Computed values

La2InS4Cl (#55) was studied in r2SCAN+rVV10, where its density equals 5.15 g/cm³, its energy above competing phases equals 1 meV/atom and its cohesive energy equals 5.14 eV/atom.
BaSnAs2 (#122) (NSP calculation) was studied in PBE, where its density equals 5.19 g/cm³ and its cohesive energy equals 3.33 eV/atom.
Within r2SCAN, Li2Hg3 (#199) is found to have a density of 9.54 g/cm³, a cohesive energy of 1.08 eV/atom and a states at Fermi level of 0.38 per eV per atom.
Within r2SCAN, Na2SnTeO6 (P21/c) is found to have a density of 5.65 g/cm³, an energy above competing phases of 43 meV/atom and a cohesive energy of 4.11 eV/atom.
Within r2SCAN, α-NaAlO2 (R-3m) is found to have a density of 3.63 g/cm³, an energy above competing phases of 28 meV/atom and a cohesive energy of 5.37 eV/atom. In experiments on it, the density is 3.61 g/cm³ (α-NaFeO2 type, high-pressure form, synthesised at 110 kbar and 900 C).
Within r2SCAN, Heusler Pd2MnSn is found to have a density of 9.84 g/cm³, an energy above competing phases of -5 meV/atom, a cohesive energy of 4.20 eV/atom and a states at Fermi level of 0.38 per eV per atom.
Within r2SCAN, AcIrSi3 (#107) is found to have a density of 8.80 g/cm³, an energy above competing phases of -88 meV/atom, a cohesive energy of 5.75 eV/atom and a states at Fermi level of 0.31 per eV per atom.
Within r2SCAN, KBC2N4 (#122) is found to have a density of 1.93 g/cm³, an energy above competing phases of 126 meV/atom and a cohesive energy of 5.59 eV/atom.